First-principles data

With GGA-PBEsol, we obtain for Cs2K2P2Zn (R-3m, rhombohedral) a mean atomic volume of 37.2 Å^3/atom.

Calculations on AgTi5 (P-6m2) with r2SCAN+SOC yield a computed bandgap of 0.00 eV.

Calculations on CuNaS (F-43m, cubic) with GGA-PBEsol yield a lowest zone-center optical phonon frequency (negative if imaginary) of 72.29 1/cm.

Calculations on CuTe (copper monotelluride) (P4_2/mnm, tetragonal) with GGA-PBEsol (remark: without LO-TO splitting) yield a highest-frequency Γ mode without LO–TO splitting of 214 1/cm.